Calculated properties

[PBEsol on r2SCAN+rVV10 geometries] free-standing (001) slab of tetragonal (P42/nmc) ZrO2 with 6 cation layers, hkl for a 3.6 × 3.6 × 5.2 Å cell, ε_biax = +3%, bare, symmetry enforced (remark: not checked against measurements; keeps its phase only while its symmetry is held): surface energy (mean of both faces, relative to the equally strained crystal) = 1.33 J/m2, energy relative to the bulk monoclinic (P21/c) phase without strain = 577.4 meV per cation, magnitude of the difference between its faces' vacuum levels = 0.00 eV
[B2GP-PLYP-D3(BJ)//ωB97X-D3(BJ)] Au(PH3) → Au + PH3 (gas phase) (remark: not checked against measurements): bond dissociation energy at 0 K = 0.91 eV
[PBE0-D3(BJ)//ωB97X-D3(BJ)] homogeneous gas reaction in which GeH4 and Al(CH3)3 swap ligands to yield GeH3CH3 and AlH(CH3)2 (remark: not checked against measurements): reaction enthalpy at 298 K = 16.4 kJ/mol
[PBE0-D3(BJ)/SMD//B3LYP-D4] breaking of the W-O bond in a cluster model of WO3, WO2(OH)-OWO2OH, on reaction with HCl in the aqueous phase, route starting with metal binding of the new group, in 1 M pre-associated etchant with 3 extra explicit solvent waters (remark: this method missed its lab check; includes the metal's uptake of water; the metal may hold too few waters; forms with a further bridge, which can be much lower, were left out): Gibbs energy of the reactant complex relative to the separated reactants (25 °C) = -12.4 kJ/mol, Gibbs energy of the first transition state relative to the separated reactants (W-Cl forms, 25 °C) = -6.2 kJ/mol, Gibbs energy of the first intermediate relative to the separated reactants (with the bond whole and a new group other than water on the metal, 25 °C) = -28.0 kJ/mol, Gibbs energy of the second transition state relative to the separated reactants (H transfer, 25 °C) = 15.3 kJ/mol, Gibbs energy of the second intermediate relative to the separated reactants (with the bond whole and a new group other than water on the metal, 25 °C) = 4.6 kJ/mol, Gibbs energy of the product complex relative to the separated reactants (25 °C) = 4.7 kJ/mol
[ωB97M-V/SMD//B3LYP-D4] first transition state in the aqueous cleavage of the Ga-O bond of Ga(OH)2(H2O)-OSn(OH)3 (a cluster model of an oxide of In, Ga, Zn or Sn, such as IGZO or ITO) by HCl, 3 further explicit waters, etchant at 1 mol/L, its parts already together, a path on which the metal first binds the new group; at this point: Ga-Cl forms and H transfer: Ga-O Wiberg bond order (bond to the leaving group) = 0.47, intrinsic atomic orbital charge on the central Ga = 1.37 e, intrinsic atomic orbital charge on the leaving O = -0.84 e, Ga-Cl Wiberg bond order (forming bond) = 0.10
[PBEsol + Boltzmann transport with a constant mean free path] LiSr2Ge3 (Fddd), r2SCAN structure, axes a < b < c (remark: the same calculation in r2SCAN missed its lab check; so anisotropic that a polycrystal's value can lie far from the mean): ordinary weak-field Hall coefficient at 295 K (negative if electron-like) (field along a) = 67.4 ×10⁻¹⁰ m³/C, ordinary weak-field Hall coefficient at 295 K (negative if electron-like) (field along b) = 41.2 ×10⁻¹⁰ m³/C, ordinary weak-field Hall coefficient at 295 K (negative if electron-like) (field along c) = -68.5 ×10⁻¹⁰ m³/C, ordinary weak-field Hall coefficient at 295 K (negative if electron-like) (averaged over directions) = 13.4 ×10⁻¹⁰ m³/C
[HSE06 on r2SCAN geometries] InGaZnO4 in the amorphous phase, O atom (bonded to 1 Ga and 2 Zn; 1.67 Å from the defect) at interstitial H (charge -1; as a hydroxyl; nearest metals Zn at 2.4 Å, Ga at 2.5 Å, Ga at 2.7 Å, Zn at 2.9 Å and Zn at 2.9 Å) (remark: such values missed their lab check; a learned potential made the glass; it may ionize in a larger cell; metals trap two of the electrons, and in HSE06 such forms are almost never as stable as charge +1): quadrupole coupling C_Q of ¹⁷O = 4.05 MHz
[TASK] O-vacancy defect near the interface of an amorphous HfO2 film on amorphous Al2O3, site in the amorphous Al2O3 film, 5.1 Å off interface 2, CN = 3 (Al) (remark: one site in one model; a metastable level in HSE06; not converged with the cell's size; the same calculation in HSE06 missed its lab check): transition level above valence band of amorphous HfO2 (+1/0) = 2.55 eV
[PBE0-D3(BJ) on r2SCAN+rVV10 geometries] hydrogen-free a-SiOC containing 9 at.% carbon (Si42C10O64 cell), reaction Si-O + HF → Si-F + H-O of one molecule with one Si-O bond, avg. over 3 typical bond sites (remark: barely checked against measurements; the glass is a bond-switching model; probably about 0.2 eV too low, to judge by coupled cluster on molecules; at some sites the attacked bond doesn't fully break; at some sites a higher saddle may lie on the way): transition-state energy (relative to the free gas and the empty glass) = 1.02 eV, activation barrier (from the molecule's lowest state beside the bond) = 1.35 eV
[rev-vdW-DF2] Cu(111) with adsorbed CHCHCHCHCHCHCHCH (remark: this method missed its lab check): formation energy (against CH4(g) and H2(g)) = 9.91 eV
[r2SCAN+rVV10 with PBEsol's Born charges and ε∞] perovskite SrTiO3 with 7 Ti replaced by Hf in a supercell of 8 formula units, single SQS realization, relaxed to zero stress then held at constant strain, P-1 symmetry, a ≤ b ≤ c in the pseudocubic frame, monodomain state at 0 K (remark: this method missed its lab check; omits the quantum motion that keeps real SrTiO3 non-polar): lowest principal static permittivity = 37.8, middle principal static permittivity = 39.5, highest principal static permittivity = 49.2
[r2SCAN on HSE06 geometries] α-Al2O3 (R-3c), C on O's site next to N on O's site, charge +1, spin 1, about C1 symmetry, nucleus: C with 1 N at 1.37 Å and 3 Al at 2.02 to 2.14 Å, part of the defect and with the most spin (remark: the ground state is unsure; in a test radical the isotropic part was over 25% off the all-electron value): isotropic ¹³C hyperfine coupling a = 62.1 MHz, axial ¹³C hyperfine coupling b (A∥ = a + 2b) = -28.6 MHz
[HISS + transition-state theory with a kT/h prefactor] Si dangling bond back-bonded to two O atoms and one Si atom near the SiO2/Si0.75Ge0.25(110) interface (Si0.75Ge0.25 strained to Si), 1.4 Å into the amorphous SiO2 from interface 1, total charge +1, reaction: Si-H + H on an anion → bare Si + H2 (remark: one path at one site in one model; the same calculation in HSE06 missed its lab check): log10 of the zero-point-corrected forward rate per second (at 125 °C) = 7.7, log10 of the zero-point-corrected forward rate per second (at 400 °C) = 10.1, log10 of the zero-point-corrected reverse rate per second (at 125 °C) = 8.0, log10 of the zero-point-corrected reverse rate per second (at 400 °C) = 10.2
[HSE06-D3(BJ)//r2SCAN+rVV10] a-HfO2 with a surface OH coverage of 6.7 per nm², reaction [C2H5O]* + MoO2Cl2 → Cl* + [C2H5O]MoO2Cl at a full inhibitor layer of ethanol (bound by EtOH + OH* → C2H5O* + H2O; 5.9 per nm²), cell footprint 1.19 nm² (remark: not checked against measurements; in the adsorbed product the ligand only bridges to the surface; one patch of a glass that a learned potential made): reaction energy (from the separated reactants to the adsorbed products) = -0.49 eV
[PBE0-D3(BJ)//ωB97X-D3(BJ)] the gas-phase ion-pair formation e⁻ + C2H5Cl → CH3CHCl⁺ + H⁻ + e⁻, parent molecule: chloroethane (remark: not checked against measurements): thermochemical threshold energy at 0 K = 11.23 eV
[DFT (PBEsol)] tetragonal Al3Ti (#139), randomly distributed Al vacancies, D0_22 phase, defects on 8% of Al sites, or 6.2 per 100 total sites: shortest distance from Ti to the nearest Ti = 3.59 Å, shortest distance from Ti to the nearest Al = 2.66 Å, shortest distance from Al to the nearest Al = 2.65 Å